Simulation summary

At the r2SCAN level, BiTi₄Hf₄AsSb₂ (Amm2, orthorhombic) (remark: doubtful: the cell and its end members may not have kept one structure) shows a formation energy referenced to the I4mm phases of Hf₂Ti₂BiSb and Hf₂Ti₂AsSb of 27.21 meV/atom.